Calculated properties

## gas-phase dissociative ionization e⁻ + MeNH2 → NHMe + H⁺ + 2 e⁻, parent molecule: methylamine
CCSD(T)//ωB97X-D3(BJ) results
thermodynamic energy threshold E_thr at 0 K: 17.81 eV

## aluminum nitride, C substitutional on Al (CAl), charge -2, spin 1/2, about Cs symmetry, nucleus: N with 4 Al at 1.83 to 1.89 Å, 2.75 Å from the atom with the most spin
HSE06 results
remark: this charge is never the stable one
isotropic hyperfine parameter A_iso of ¹⁴N: 7.42 MHz
nitrogen-14 anisotropic hyperfine parameter (A∥ − a)/2: 1.16 MHz
¹⁴N quadrupole coupling constant e²qQ/h: -0.52 MHz
EFG asymmetry parameter η: 0.83
net spin within the atom's Voronoi cell: 0.022 electrons
integrated s spin density inside the atomic PAW sphere: 0.003 electrons

## gas-phase reaction SiH2(NHtBu)2 → Si(NHtBu)2 + H2
r2SCAN-D4//PBE0-D3(BJ) results
remark: the same calculation in ωB97M-V missed its lab check
enthalpy of activation, ΔH‡, at T = 298 K for one step: 275.4 kJ mol⁻¹

## Ti adatom on freestanding monolayer 1T-HfS2
r2SCAN+rVV10 results
remark: such values missed their lab check
(−1/−2) double acceptor level above the valence band: 1.97 eV
(−1/−2) double acceptor level below the conduction band: -0.34 eV
CTL (-1/-2) w.r.t. vacuum: -4.74 eV

## Si(100)-(2×1), with one Cl on each dimer atom, etch step (*Si)2(*SiCl)Si• + F2(g) → (*Si)2(*SiCl)SiF + F(g) (the dangling bond taking F from F2), 1.18 nm² cell
HSE06-D3(BJ)//r2SCAN+rVV10 with a ωB97M-V cluster correction results
remark: not checked against measurements; other bonds change too
E_rxn, isolated reactants to isolated products: -4.27 eV

## exchange reaction Ti(CH3)Cl3(g) + AlH3(g) → TiH(CH3)Cl2(g) + AlH2Cl(g)
ωB97M-V//ωB97X-D3(BJ) results
remark: not checked against measurements
ΔH_rxn at 298 K: 19.7 kJ mol⁻¹
molar Gibbs energy change on reaction at 100 °C and a pressure of 1 bar: 8.1 kJ mol⁻¹
molar Gibbs energy change on reaction at 200 °C and a pressure of 1 bar: 5.0 kJ mol⁻¹
molar Gibbs energy change on reaction at 300 °C and a pressure of 1 bar: 1.9 kJ mol⁻¹
molar Gibbs energy change on reaction at 400 °C and a pressure of 1 bar: -1.2 kJ mol⁻¹

## an O vacancy near the interface of HfO2 on Si(001), 4.2 Å into the amorphous HfO2 from interface 2, the lower (001) face of Si against HfO2, at a site bonded to 3 Hf
HISS results
remark: one site in one model; a metastable level in HSE06; the same calculation in HSE06 missed its lab check
(+1/0) charge transition level above the Si VBM: 1.15 eV

## the aqueous cleavage of the Si-N bond of Si(NH2)3-NHSi(CH3)3 (a cluster model of SiCN) by OH⁻, 3 further explicit waters, etchant at 1 mol/L, associative path
PBE0-D3(BJ)/SMD//B3LYP-D4 results
remark: this method missed its lab check; in ωB97M-V/SMD it lies below a neighboring minimum, so is no barrier from that side
TS3 free energy vs. free reactants (Si-N bond rupture, 25 °C): 52.1 kJ mol⁻¹